Calculated properties

Q: What does r2SCAN+SOC give for the In4Sr3Ge2(110) surface (space group C2/m) (17.2 Å film)?
A: The calculated band gap is 0.00 eV.

Q: What does HSEsol give for the Au2CoLa5(100) surface (space group Pbam) (9.0 Å film) (remark: doubtful: it includes the strain energy of another functional's geometry)?
A: The γ_surf is 0.71 J/m2.